r2SCAN+rVV10 + transition-state theory with a kT/h prefactor run on an O vacancy near the interface of SiO2 on the polar faces of 4H-SiC (model 3), 0.7 Å into the amorphous SiO2 from interface 1, the Si face, (0001), of 4H-SiC against SiO2, total charge 0, reaction: among the atoms of Si-Si + H2, a step that breaks H-H and forms Si-H and Si-H (remark: one path at one site in one model; a more direct path may be much lower; not checked against measurements) finished: log₁₀ of the forward reaction rate (s⁻¹) including zero-point energy at 125 °C = -3.4, log₁₀ of the forward reaction rate (s⁻¹) including zero-point energy at 400 °C = 3.5, log10 of the reverse-reaction rate per second with zero-point vibrational energy correction, 125 °C = -25.9, log10 of the reverse-reaction rate per second with zero-point vibrational energy correction, 400 °C = -9.8